trigonal SiGe (space group P3m1, No. 156) (+0.75% shear strain between [1-100] and [0001]) was studied in PBEsol (remark: doubtful: the gap is so narrow that the bands may be inverted), where its hole eff. mass (directional harmonic avg.) equals 0.139 m0. Within PBEsol, HfZrO4 (space group Pmmn) (+2% biaxial strain in the (001) plane, other dimensions held) (remark: doubtful) is found to have a hole eff. mass (directional harmonic avg.) of 1.396 m0. Within PBEsol, rhombohedral BaSrZr2O6 (space group R3m, No. 160) (+0.75% biaxial strain in the (0001) plane) is found to have a hole eff. mass (directional harmonic avg.) of 1.319 m0, a strain energy of 1.297 meV per atom and an average in-plane stress (tensile positive) of 2.123 GPa. tetragonal CaSnCl4 (space group P4/nmm, No. 129) (at 4 GPa) was studied in LDA, where its hole eff. mass (directional harmonic avg.) equals 1.114 m0. Within PBE, monoclinic RbAu3S2 (space group C2/m, No. 12) (-2.25% uniaxial strain along [010]) (remark: doubtful) is found to have a hole eff. mass (directional harmonic avg.) of 0.367 m0. AuBr (space group P42/ncm) (-2.25% uniaxial strain along [100], other dimensions held) was studied in revPBE+D3(BJ), where its hole eff. mass (directional harmonic avg.) equals 0.726 m0. Within LAK, monoclinic K2SnGeCl6 (space group Pm, No. 6) (-0.75% biaxial strain in the (100) plane) (remark: doubtful) is found to have a hole eff. mass (directional harmonic avg.) of 1.064 m0. Within PBE, orthorhombic SnPbZr2O6 (space group Pmm2, No. 25) is found to have a hole eff. mass (directional harmonic avg.) of 0.598 m0.